crystal & symmetry & system & functional & calculated band-gap energy [eV] \\
\hline
Bi2Sb2SeS2Te3 & - & free-standing 2D crystal & DFT-PBE & 0.65 \\
SiWO5 & Pm & - & HSE06@PBE & 4.43 \\